DFT results

## clean (111) surface of rhodium, W atom (bonded to O and 4 Cl, and to 2 Rh of the surface) of intact adsorbed WOCl4, coverage 1.01 per nm²
RPBE ΔSCF on r2SCAN+rVV10 geometries results
remark: not checked against measurements; partly dissociated, with a bond stretched by over 18%; at best metastable, as a reacted form is lower; less sure for a transition metal in a compound
E<sub>B</sub>(W 4f7/2) + φ(adsorbate-free surface) − E<sub>B</sub>(W 4f7/2 of gaseous WOCl<sub>4</sub>, site bonded to O and 4 Cl): -4.51 eV